First-principles data

At the LDA level, MnNi3Te3Se [R3m, #160] (remark: doubtful: it includes the strain energy of another functional's geometry) shows a mixing energy relative to MnNi3Se4 and MnNi3Te4 in the P-43m structure of 9.039 meV per atom.